compound, symmetry, theory, E_f [eV per atom]
Mn₂Tl₃Cl₇, I4/mmm, r2SCAN+U+rVV10, -1.41
Ca2RhCuSn4, Amm2, r2SCAN, -0.53
Bi₅Pt₂Ba₄, P2/m, r2SCAN+rVV10, -0.87
PtRaK₂O₄, I4̄m2, r2SCAN, -1.59
ReDyB₄, Pbam, r2SCAN, -0.66
AlCeSi₂, P3̄m1, r2SCAN, -0.53
Ir₃Co, Pmmm, r2SCAN, 0.03
BiHgMgLi, F4̄3m, r2SCAN, -0.34
C₉H₁₉B₁₀N, P1̄, r2SCAN+rVV10, -0.09
ZnCu₂AsS₄, I4̄2m, r2SCAN, -0.36
ZnPd₄Ti₄, I4/mmm, r2SCAN, -0.47
Al₂Ga₅, C2/c, r2SCAN, 0.11
Co₅Si, C2/m, r2SCAN, -0.12
Co₇Mn, Fm3̄m, r2SCAN, 0.00
AlZnCuNi, P4mm, r2SCAN, -0.33
Ce2N2H, P-3m1, r2SCAN, -1.38